First-principles data

At the r2SCAN level, orthorhombic scandium sesquisulfide (Fddd) shows a density of 2.89 g/cm³, an energy above competing phases of -126 meV/atom and a cohesive energy of 5.58 eV/atom. Experimentally, it has a density of 2.91 g/cm³ (orthorhombic, 298 K) and a cohesive energy of 5.71 eV per atom (heats of formation).
According to r²SCAN+rVV10, monoclinic Bi2FeMoO7 (bismuth iron molybdenum oxide) (Cc) has a density of 7.69 g/cm³, an energy above competing phases of 87 meV/atom and a cohesive energy of 4.92 eV/atom.
According to r2SCAN, triclinic CuBS2 (P-1) has a density of 3.14 g/cm³ and a cohesive energy of 4.39 eV/atom.
At the r2SCAN level, hexagonal Co3GaGe2 (cobalt gallium germanide) (P6/mmm) shows a density of 7.90 g/cm³, an energy above competing phases of 10 meV/atom, a cohesive energy of 4.25 eV/atom and a states at Fermi level of 0.34 per eV per atom.
At the r2SCAN level, monoclinic SrTa3O4 (strontium tantalum oxide) (P21/m) shows a density of 9.52 g/cm³, an energy above competing phases of 97 meV/atom, a cohesive energy of 7.11 eV/atom and a states at Fermi level of 0.24 per eV per atom.
At the r2SCAN level, CsSrI3 (Pnma) shows a density of 4.15 g/cm³, an energy above competing phases of -13 meV/atom and a cohesive energy of 3.17 eV/atom. Experimentally, CsSrI3 (Cmcm) has a density of 4.25 g/cm³ (single crystal, Eu-doped).
At the r²SCAN+rVV10 level, triclinic Sc2TaS5 (scandium tantalum sulfide) (P-1) shows a density of 4.32 g/cm³, an energy above competing phases of 85 meV/atom, a cohesive energy of 5.77 eV/atom and a states at Fermi level of 0.26 per eV per atom.
At the r2SCAN level, orthorhombic Pt2IrO6 (platinum iridium oxide) (Pnnm) shows a density of 11.67 g/cm³, an energy above competing phases of 18 meV/atom and a states at Fermi level of 0.21 per eV per atom.
At the r2SCAN level, Ca2PtP4 (P21/c) shows a density of 4.64 g/cm³ and a cohesive energy of 4.38 eV/atom.
According to r²SCAN+rVV10, triclinic TiO(CO3) (P-1) has a density of 3.18 g/cm³, an energy above competing phases of 36 meV/atom and a cohesive energy of 6.35 eV/atom.
At the r²SCAN+U+rVV10 level, triclinic BiTiO3 (bismuth titanium oxide) (P-1) shows a density of 6.94 g/cm³, an energy above competing phases of 72 meV/atom and a states at Fermi level of 0.04 per eV per atom.
According to r2SCAN, tetragonal Mn-Ni-Al compound MnNiAl2 (P4/mmm) has a density of 5.45 g/cm³, an energy above competing phases of 10 meV/atom and a states at Fermi level of 0.45 per eV per atom.
At the r²SCAN+U level, CaCu2O3 (Pmmn) shows a density of 4.93 g/cm³ and an energy above competing phases of 30 meV/atom.
At the r2SCAN level, orthorhombic LuNbO3 (lutetium niobium oxide) (Pnma) shows a density of 8.51 g/cm³, an energy above competing phases of -36 meV/atom and a cohesive energy of 7.14 eV/atom.
According to r2SCAN, hexagonal Co2GaGe (cobalt gallium germanide) (P-6m2) has a density of 8.62 g/cm³, an energy above competing phases of 156 meV/atom, a cohesive energy of 4.03 eV/atom and a states at Fermi level of 0.38 per eV per atom.
At the PBEsol level, orthorhombic Fe3Zn3C (iron zinc carbide) (Pbcm) shows a density of 8.23 g/cm³, an energy above competing phases of 37 meV/atom and a states at Fermi level of 0.62 per eV per atom.